Calculated properties

r²SCAN+rVV10 predicts that monoclinic CuInTeS (Cc) has a Cu RMS displacement per axis at 0 K of 0.054 angstrom, an In RMS displacement per axis at 0 K of 0.042 angstrom, a Te RMS displacement per axis at 0 K of 0.039 angstrom and a S RMS displacement per axis at 0 K of 0.051 angstrom.

r²SCAN predicts that orthorhombic CdBeSe2 (Pna21) (remark: without LO-TO splitting) has a highest optical phonon frequency at Γ of 500 cm⁻¹.

r²SCAN+U predicts that tetragonal Ba2MnO3F (P4/nmm) (at 300 kelvin) has an upper cut-off frequency enclosing 50% of the integrated spectral thermal conductivity κ(ω) of 61 cm⁻¹ and an upper cut-off frequency enclosing 90% of the integrated spectral thermal conductivity κ(ω) of 254 cm⁻¹.

r²SCAN gives orthorhombic AgCu3S2 (Ibam) (remark: has imaginary modes) a largest imaginary phonon frequency of -33 cm⁻¹ and a largest phonon frequency in the Brillouin zone of 431 cm⁻¹.

r²SCAN+rVV10 predicts that orthorhombic Ba2ZnSnS5 (Cmc21) (at 300 kelvin) has a median free path ℓ of the phonons that carry heat of 32 nm, a median heat-carrier speed of 2.0 km s⁻¹ and a median relaxation time of heat-carrying phonons of 12 ps.

r²SCAN predicts that monoclinic Sm2Ta2O7Cl2 (C2/m) (at 300 kelvin) has a median vg of heat-carrying phonons along the κ_max direction of 2.4 km s⁻¹ and a median heat-carrier lifetime in the most thermally conductive direction of 6.0 ps.

r²SCAN predicts that BeTe (F-43m) has a dimensionless Fröhlich coupling strength for electrons of 0.224, a polaronic binding energy of a conduction electron of 14 meV, an electron-polaron mass m_pol of 0.39 m_0, a Fröhlich coupling constant α for holes of 0.236, an Eb (hole polaron) of 15 meV and a polaron effective mass mp* (holes) of 0.46 m_0.

r²SCAN predicts that Na2BO2(OH) (Pnma) has a high-frequency dielectric constant of 2.30, an ionic part of the relative permittivity of 3.93, an optical index n of 1.52, a birefringence Δn of 0.114, a normal-incidence reflectance below the band gap of 0.042 and an electronic polarizability of 5.27 Å³ per formula unit.